Computed values

| crystal | system | functional | remark | result |
|---|---|---|---|---|
| parallel bilayer of WSi2N4 on MoSi2N4 in AbBcBbA CaAbAaC stacking | bottom-up stacking notation, uppercase anions, strained into a commensurate 1×1 cell | rev-vdW-DF2 with spin-orbit coupling | not checked against measurements | computed band gap 1.4 eV |
| monoclinic (P21/c) HfO2 with Sc on 12.5% of the cation sites and F on 6.25% of the anion sites | stress-free, one quasi-random Hf28Sc4O60F4 cell | hybrid DFT (HSE06) | not checked against measurements | computed band gap (counting any defect levels) 5.8 eV |
| wurtzite Al0.75Sc0.25N:Si with 6.25% cation-site substitution and 2.08% of cation sites vacant for charge compensation | relaxed lattice parameters and positions (zero stress), one Al32Sc12Si3N48 SQS, no configurational averaging | hybrid DFT (HSE06) | this method missed its lab check | computed band gap (counting any defect levels) 4.0 eV |
| Zn-Hf co-doped wurtzite AlN with 4.17% Zn and 4.17% Hf on the cation sites | relaxed lattice parameters and positions (zero stress), one Al44Zn2Hf2N48 SQS, no configurational averaging | HSE06 on r2SCAN+rVV10 geometries | this method missed its lab check | computed band gap (counting any defect levels) 5.0 eV |
| HfO2 in the antipolar Pbca structure with a cation-site Ce doping level of 6.25% | Hf30Ce2O64 SQS supercell, one configuration, matched to the polar phase's (111) plane at +3% biaxial strain, own lowest-energy orientation | HSE06 on r2SCAN+rVV10 geometries | not checked against measurements | computed band gap (counting any defect levels) 3.8 eV |
| Hf-substituted perovskite BaTiO3 (4 Hf on Ti sites per 8 formula units) | one quasi-random cell, stress-free, space group Cc | DFT (PBEsol) | not checked against measurements | computed band gap 2.6 eV |
| dysprosium-doped tetragonal HfO2 (space group P42/nmc) with Dy on 18.8% of its cation sites and compensating vacancies on 4.69% of its O sites | relaxed lattice parameters and positions (zero stress), one Hf26Dy6O61 SQS, no configurational averaging | HSE06 on r2SCAN+rVV10 geometries | not checked against measurements; the tetragonal cell is distorted, and is tetragonal only on average; nearer to cubic than to tetragonal; 4f levels left out | computed band gap (counting any defect levels) 5.8 eV |
| 5-layer stack of WS2 in AbA BcB CaC AcA CbC stacking | stacking order: bottom → top, anions: uppercase | rev-vdW-DF2 with spin-orbit coupling | not checked against measurements | computed band gap 0.9 eV |
| Lu-doped wurtzite GaN with Lu on 8.33% of cation sites | film orientation (0001), 0% biaxial strain, Ga44Lu4N48 simulation cell, one quasi-random structure | DFT (LDA) | the same calculation in HSE06 missed its lab check | computed band gap (counting any defect levels) 2.2 eV |
| antipolar orthorhombic (Pbca) Hf0.5Zr0.5O2 with Ge on 3.12% of the cation sites and uncompensated vacancies on 1.56% of the O sites | stress-free, one quasi-random Zr16Hf15GeO63 cell | DFT (PBEsol) | not checked against measurements | computed band gap (counting any defect levels) 2.7 eV |
| tetragonal HfO2 (P42/nmc) with cation sites 6.25% occupied by Sn and O sites 3.12% vacant, uncompensated | relaxed lattice parameters and positions (zero stress), one Hf30Sn2O62 SQS, no configurational averaging | DFT (PBEsol) | not checked against measurements | computed band gap (counting any defect levels) 2.8 eV |
| ZrO2 in the antipolar Pbca structure with a cation-site Ce doping level of 6.25% | Zr30Ce2O64 SQS supercell, one configuration, matched to the polar phase's (111) plane at 0% biaxial strain, own lowest-energy orientation | DFT (r2SCAN) | not checked against measurements | computed band gap (counting any defect levels) 2.5 eV |
| rutile TiO2 supercell (8 formula units) containing 1 oxygen vacancy and 1 Mg substituting for Ti | coherent epitaxial (101) film on RuO2, most stable of the arrangements tested, P1 structure | DFT (LDA) | not checked against measurements; for one orientation of the dopants | computed band gap 2.2 eV |
| Zr-doped layered hexagonal AlN with charge-compensating cation vacancies (Zr on 6.25%, vacancies on 2.08% of cation sites), layers held flat | relaxed lattice parameters and positions (zero stress), one Al44Zr3N48 SQS, no configurational averaging | r2SCAN+rVV10 | the same calculation in HSE06 missed its lab check | computed band gap (counting any defect levels) 3.2 eV |
| brookite-phase TiO2 with 4 of the Ti sites in 8 formula units occupied by Te | single SQS, zero stress, space group P1 | HSE06 on r2SCAN+rVV10 geometries | not checked against measurements; the brookite cell's phonons weren't tested | computed band gap 3.6 eV |
| Zr-alloyed anatase TiO2 with 2 Zr on the Ti sublattice per 8 formula units | one quasirandom arrangement, vanishing stress tensor, sp. gr. P-1 | HSE06 on r2SCAN+rVV10 geometries | not checked against measurements | computed band gap 3.7 eV |
| In-doped wurtzite GaN with In on 33.3% of cation sites | film orientation (0001), -2% biaxial strain, Ga32In16N48 simulation cell, one quasi-random structure | DFT (LDA) | the same calculation in HSE06 missed its lab check | computed band gap (counting any defect levels) 1.1 eV |
| Ga-doped wurtzite Al0.67Sc0.33N with Ga on 25% of cation sites | zero stress, one Al20Sc16Ga12N48 SQS supercell, best unconstrained minimum-energy path found for switching 48 f.u. | HSE06 on r2SCAN+rVV10 geometries | - | computed band gap (at the transition state) 4.0 eV |
| rutile TiO2 supercell (12 formula units) containing 1 oxygen vacancy and 2 Dy substituting for Ti | stress-free P1 structure, lowest-energy arrangement identified | r2SCAN+rVV10 | not checked against measurements; the rutile cell is partly reconstructed; the rutile cell can't hold a distortion that may lower it; 4f levels left out | computed band gap 2.4 eV |
| wurtzite AlN with B on 16.7% of the cation sites | (0001) film at 0% biaxial strain, one quasi-random Al40B8N48 cell, uniform polarization reversal through the layered hexagonal structure | HSE06 on r2SCAN+rVV10 geometries | - | computed band gap (at the transition state) 4.4 eV |
| Mn-doped polar orthorhombic ZrO2 (Pca2₁) with Mn on 6.25% of cation sites and charge-compensating vacancies on 3.12% of O sites | relaxed lattice parameters and positions (zero stress), one Zr30Mn2O62 SQS, no configurational averaging | DFT (LDA) | not checked against measurements | computed band gap (counting any defect levels) 1.0 eV |
| Gd-doped polar orthorhombic ZrO2 (Pca2₁) with Gd on 6.25% of cation sites and charge-compensating vacancies on 1.56% of O sites | Zr30Gd2O63 SQS supercell, one configuration, matched to the polar phase's (111) plane at +2% biaxial strain, own lowest-energy orientation | HSE06 on r2SCAN+rVV10 geometries | not checked against measurements; 4f levels left out | computed band gap (counting any defect levels) 5.1 eV |
| layered hexagonal (held flat) Ga0.75Sc0.25N with In on 8.33% of the cation sites | stress-free, one quasi-random Ga32Sc12In4N48 cell | HSE06 on r2SCAN+rVV10 geometries | this method missed its lab check | computed band gap (counting any defect levels) 2.6 eV |
| Cr-doped polar orthorhombic Hf0.5Zr0.5O2 (Pca2₁) with Cr on 18.8% of cation sites and charge-compensating vacancies on 4.69% of O sites | relaxed lattice parameters and positions (zero stress), one Hf13Zr13Cr6O61 SQS, no configurational averaging | r2SCAN+rVV10 | not checked against measurements | computed band gap (counting any defect levels) 2.0 eV |
| Sc-doped wurtzite GaN (50% of cations replaced), dopants in full columns along [0001] | Ga24Sc24N48 cell at its equilibrium lattice parameters | DFT (PBEsol) | the same calculation in HSE06 missed its lab check | computed band gap (counting any defect levels) 2.7 eV |
| aluminum-doped tetragonal HfO2 (space group P42/nmc) with Al on 12.5% of its cation sites and compensating vacancies on 3.12% of its O sites | relaxed lattice parameters and positions (zero stress), one Hf28Al4O62 SQS, no configurational averaging | hybrid DFT (HSE06) | not checked against measurements; the tetragonal cell is distorted, and is tetragonal only on average | computed band gap (counting any defect levels) 5.9 eV |
| 4H-BaSnO3 | P31c symmetry, under stress-free conditions | HSE06 on r2SCAN+rVV10 geometries | not checked against measurements; the 4H hexagonal cell's phonons weren't tested | computed band gap 3.8 eV |
| Mg-Hf co-doped wurtzite AlN with 16.7% Mg and 16.7% Hf on the cation sites | film orientation (0001), +2% biaxial strain, Al32Mg8Hf8N48 simulation cell, one quasi-random structure | DFT (PBEsol) | the same calculation in HSE06 missed its lab check | computed band gap (counting any defect levels) 2.1 eV |
| calcium-doped tetragonal Hf0.5Zr0.5O2 (space group P42/nmc) with Ca on 3.12% of its cation sites and compensating vacancies on 1.56% of its O sites | Zr16Hf15CaO63 SQS supercell, one configuration, matched to the polar phase's (001) plane at -3% biaxial strain, own lowest-energy orientation | DFT (PBEsol) | not checked against measurements | computed band gap (counting any defect levels) 3.9 eV |
| monoclinic (P21/c) Hf0.5Zr0.5O2 with Bi on 18.8% of the cation sites and compensating vacancies on 4.69% of the O sites | stress-free, one quasi-random Hf13Zr13Bi6O61 cell | hybrid DFT (HSE06) | not checked against measurements | computed band gap (counting any defect levels) 3.6 eV |
| polar orthorhombic (Pca21) Hf0.5Zr0.5O2 with Y on 6.25% of the cation sites and F on 3.12% of the anion sites | stress-free, one quasi-random Hf15Zr15Y2O62F2 cell, uniform polarization reversal with oxygen crossing the cation planes, through Pbcm | HSE06 on r2SCAN+rVV10 geometries | - | computed band gap (at the transition state) 5.7 eV |
| layered hexagonal (held flat) GaN with Ca on 25% of the cation sites and Ta on 12.5% of the cation sites | stress-free, one quasi-random Ga30Ca12Ta6N48 cell | HSE06 on r2SCAN+rVV10 geometries | this method missed its lab check | computed band gap (counting any defect levels) 2.4 eV |